Relaxed structures from a DFT study of N on Si's site next to Pt on Si's site in Si (Fd-3m)

They can include metastable forms and reference structures, such as a clean host or a free molecule. Learned potentials proposed many of the starting structures, and made any amorphous part.

A periodic cell (NPtSi214, charge -1), relaxed in HSE06:
216
Lattice="16.3327 0 0 0 0 16.3327 0 -16.3327 0" pbc="T T T"
Si 11.372 -15.849 0.384
Pt 8.973 -1.914 0.505
Si 6.148 -4.74 0.643
Si 6.251 -15.778 0.704
Si 0.683 -15.656 0.676
Si 3.446 -12.97 0.683
Si 14.261 -12.96 0.667
Si 8.853 -12.944 0.681
Si 0.668 -10.22 0.677
Si 6.131 -10.215 0.678
Si 11.565 -10.205 0.676
Si 3.398 -7.49 0.673
Si 8.839 -7.464 0.68
Si 14.251 -7.443 0.683
Si 0.673 -4.757 0.678
Si 11.443 -4.636 0.704
Si 3.424 -2.049 0.68
Si 14.277 -2.035 0.681
Si 10.184 -14.413 1.938
Si 12.809 -0.704 1.938
Si 4.837 -14.357 2.023
Si 15.638 -14.301 2.028
Si 2.054 -11.591 2.029
Si 7.49 -11.578 2.036
Si 12.92 -11.583 2.028
Si 4.761 -8.853 2.036
Si 10.201 -8.836 2.032
Si 15.63 -8.834 2.029
Si 2.036 -6.128 2.036
Si 7.471 -6.104 2.038
Si 12.864 -6.051 2.023
Si 4.783 -3.417 2.038
Si 15.643 -3.398 2.037
Si 2.052 -0.687 2.032
Si 10.054 -3.211 2.072
Si 7.675 -0.835 2.071
Si 14.217 -15.666 3.325
Si 11.554 -13.005 3.325
Si 3.427 -15.666 3.39
Si 8.844 -15.669 3.421
Si 0.678 -12.941 3.391
Si 6.137 -12.947 3.398
Si 3.401 -10.217 3.397
Si 8.849 -10.211 3.392
Si 14.279 -10.21 3.391
Si 0.671 -7.488 3.397
Si 6.124 -7.485 3.396
Si 11.555 -7.461 3.39
Si 3.403 -4.764 3.396
Si 14.274 -4.751 3.398
Si 8.823 -4.725 3.398
Si 6.162 -2.066 3.398
Si 0.677 -2.039 3.392
Si 11.553 -2.044 3.422
Si 2.054 -14.299 4.746
Si 12.921 -14.3 4.74
Si 10.213 -11.605 4.718
Si 15.653 -11.568 4.75
Si 12.922 -8.834 4.746
Si 15.616 -0.676 4.719
Si 7.502 -14.286 4.772
Si 4.768 -11.582 4.753
Si 2.037 -8.852 4.755
Si 7.487 -8.85 4.758
Si 4.759 -6.13 4.765
Si 10.195 -6.1 4.75
Si 15.639 -6.121 4.753
Si 2.038 -3.402 4.758
Si 7.467 -3.421 4.803
Si 12.936 -3.387 4.773
Si 4.788 -0.693 4.75
Si 10.222 -0.666 4.787
Si 0.674 -15.657 6.094
Si 6.135 -15.655 6.12
Si 11.578 -15.643 6.139
Si 3.407 -12.938 6.12
Si 8.855 -12.924 6.125
Si 14.288 -12.932 6.103
Si 0.678 -10.21 6.121
Si 6.128 -10.217 6.119
Si 11.563 -10.215 6.094
Si 3.397 -7.492 6.122
Si 8.845 -7.479 6.118
Si 14.283 -7.482 6.12
Si 0.671 -4.761 6.119
Si 11.566 -4.753 6.12
Si 3.409 -2.044 6.118
Si 8.848 -2.04 6.13
Si 14.297 -2.033 6.125
Si 6.11 -4.779 6.153
Si 4.772 -14.298 7.484
Si 10.215 -14.281 7.492
Si 15.661 -14.289 7.467
Si 2.046 -11.571 7.48
Si 7.494 -11.571 7.487
Si 12.932 -11.56 7.467
Si 4.763 -8.855 7.48
Si 10.209 -8.845 7.482
Si 15.649 -8.842 7.48
Si 2.033 -6.125 7.48
Si 7.485 -6.137 7.5
Si 12.923 -6.116 7.485
Si 4.752 -3.404 7.5
Si 10.208 -3.399 7.492
Si 15.65 -3.394 7.487
Si 2.044 -0.679 7.482
Si 7.49 -0.68 7.492
Si 12.94 -0.674 7.492
Si 8.854 -15.649 8.849
Si 14.308 -15.644 8.842
Si 0.688 -12.932 8.842
Si 11.577 -12.913 8.842
Si 3.406 -10.213 8.848
Si 8.852 -10.215 8.85
Si 14.288 -10.2 8.842
Si 0.675 -7.483 8.848
Si 0.673 -2.036 8.85
Si 11.572 -2.034 8.849
Si 3.425 -15.659 8.86
Si 6.135 -12.939 8.851
Si 6.122 -7.502 8.853
Si 11.562 -7.463 8.86
Si 3.386 -4.767 8.853
Si 8.847 -4.762 8.853
Si 14.282 -4.754 8.851
Si 6.126 -2.041 8.853
Si 2.056 -14.294 10.208
Si 7.497 -14.298 10.222
Si 12.951 -14.27 10.189
Si 4.772 -11.575 10.21
Si 10.216 -11.572 10.224
Si 15.66 -11.561 10.2
Si 7.491 -8.862 10.211
Si 2.043 -8.845 10.206
Si 12.927 -8.833 10.208
Si 4.756 -6.132 10.204
Si 10.208 -6.087 10.247
Si 15.646 -6.117 10.21
Si 2.026 -3.398 10.21
Si 7.482 -3.406 10.21
Si 12.923 -3.391 10.222
Si 4.801 -0.68 10.247
Si 10.216 -0.672 10.212
Si 15.649 -0.672 10.224
Si 11.594 -15.627 11.544
Si 0.696 -15.65 11.576
Si 6.203 -15.671 11.637
Si 8.86 -12.95 11.59
Si 3.423 -12.942 11.578
Si 14.304 -12.917 11.566
Si 0.685 -10.203 11.572
Si 6.133 -10.224 11.582
Si 11.57 -10.192 11.576
Si 3.399 -7.489 11.577
Si 8.844 -7.491 11.562
Si 14.279 -7.465 11.578
Si 0.664 -4.756 11.582
Si 6.116 -4.773 11.562
Si 11.55 -4.685 11.637
Si 3.397 -2.045 11.561
Si 8.847 -2.041 11.563
Si 14.271 -2.029 11.589
Si 4.793 -14.31 12.942
Si 10.242 -14.313 12.947
Si 15.67 -14.279 12.925
Si 2.054 -11.572 12.93
Si 7.501 -11.589 12.945
Si 12.942 -11.551 12.925
Si 4.769 -8.854 12.936
Si 10.206 -8.832 12.941
Si 15.649 -8.834 12.93
Si 2.034 -6.12 12.936
Si 7.486 -6.134 12.911
Si 12.911 -6.095 12.942
Si 4.753 -3.403 12.91
Si 15.632 -3.388 12.945
Si 2.056 -0.682 12.94
Si 12.908 -0.646 12.947
Si 10.175 -3.294 13.032
Si 7.594 -0.713 13.032
Si 3.436 -15.671 14.309
Si 14.302 -15.63 14.277
Si 6.21 -13.019 14.31
Si 0.696 -12.929 14.295
Si 11.59 -12.92 14.278
Si 3.425 -10.231 14.299
Si 8.852 -10.208 14.298
Si 14.291 -10.193 14.295
Si 0.657 -7.463 14.299
Si 6.125 -7.482 14.288
Si 11.55 -7.451 14.31
Si 3.406 -4.763 14.288
Si 8.791 -4.742 14.28
Si 14.203 -4.678 14.31
Si 6.144 -2.097 14.278
Si 0.68 -2.036 14.297
Si 9.157 -15.826 14.429
Si 11.397 -1.731 14.429
N 10.485 -0.404 15.35
Si 12.887 -14.335 15.64
Si 4.813 -11.619 15.649
Si 10.214 -11.579 15.649
Si 15.636 -11.585 15.647
Si 2.033 -8.855 15.649
Si 15.602 -6.075 15.649
Si 4.816 -0.714 15.65
Si 15.643 -0.674 15.649
Si 7.62 -14.423 15.669
Si 2.06 -14.302 15.651
Si 7.488 -8.841 15.653
Si 12.918 -8.828 15.651
Si 4.768 -6.12 15.655
Si 10.174 -6.071 15.651
Si 2.047 -3.401 15.653
Si 7.534 -3.35 15.669
Si 12.798 -3.268 15.669
